HSE predicts that Li2GaAlO4 (R-3m) has a net magnetic moment μ of 0.0 μB per atom.

r²SCAN+rVV10 predicts that orthorhombic GaAlSe₃ (Cmc2₁, No. 36) has a net magnetic moment μ of 0.0 μB per atom.

r²SCAN predicts that monoclinic SrTh₂Zr₆N₉ (C2/m, No. 12) has a net magnetic moment μ of 0.0 μB per atom.

rev-vdW-DF2 gives orthorhombic Cu₂Ga₄(NH₃)₂Se₇ (Imm2, No. 44) a net magnetic moment μ of 0.0 μB per atom.

HSE predicts that monoclinic TaMoO₄ (P2/c, No. 13) has a net magnetic moment μ of 0.0 μB per atom.

r²SCAN+rVV10 predicts that monoclinic (CH₄)₈(CS₂) (C2, No. 5) has a net magnetic moment μ of 0.0 μB per atom.

r²SCAN gives tetragonal TiAl₅ (P4/nmm, No. 129) a net magnetic moment μ of 0.0 μB per atom.

r²SCAN+rVV10 gives trigonal Rb₂BaO₂ (P-3m1, No. 164) a net magnetic moment μ of 0.0 μB per atom.

revTPSS gives AlB2-type VB2 (P6/mmm) a net magnetic moment μ of 0.0 μB per atom.

r²SCAN gives rhombohedral Ti₃H (R-3m, No. 166) a net magnetic moment μ of 0.0 μB per atom.

r²SCAN gives tetragonal YbNi₂As₂ (P4/nmm, No. 129) a net magnetic moment μ of 0.0 μB per atom.

r²SCAN+rVV10 gives Cd3Si2Se6 (P-31c) a net magnetic moment μ of 0.0 μB per atom.